Calculated properties

[PET-OMAD-S (machine-learned potential)] NbCuAg2Te4 (P-42m, #111) (remark: without LO-TO splitting): highest-frequency Γ mode without LO–TO splitting = 243 cm-1
[TM] CuAuMg4 (I422, #97): enthalpy of formation = -0.2 eV atom⁻¹
[DSH] KVOBr3Cl (P1), +1.5% biaxial strain in the (001) plane: computed bandgap energy = 3.6 eV
[WC] InTlCaBr4 (Cm, #8): computed bandgap energy = 2.9 eV
[PBEsol] RbCsO6 (Cmmm): enthalpy of formation = -0.7 eV atom⁻¹
[r2SCAN] magnesium orthosilicate (Cmc2_1, #36), at 20 GPa: lowest zone-center optical phonon frequency (negative if imaginary) = 119.0 cm-1, average high-frequency dielectric constant = 3.030, zero-frequency electronic refractive index (directional average) = 1.741; vs expt.: Mg2SiO4 (forsterite) at ambient pressure: refractive index 1.65 (approximate mean index)
[PET-MAD-S 1.6 (machine-learned potential)] ordered Hg0.125Zn0.875Se (P3m1, #156): lowest zone-center optical phonon frequency (negative if imaginary) = 19.35 cm-1, mean phonon thermal conductivity κph at a temperature of 300 K = 3.113 W m⁻¹ K⁻¹, lattice contribution to the thermal conductivity normal to the c axis at 300 K = 4.071 W m⁻¹ K⁻¹, lattice thermal conductivity parallel to c (300 K) = 1.197 W m⁻¹ K⁻¹, average κL at 300 K (isotopically pure) = 3.270 W m⁻¹ K⁻¹
[PET-MAD-S 1.6+D3(BJ) (machine-learned potential)] Ga2CuAsS2 (I-4m2, #119), +1% uniaxial strain along [100]: strain energy = 0.532 meV atom⁻¹, uniaxial stress σ (positive in tension) = 0.923 GPa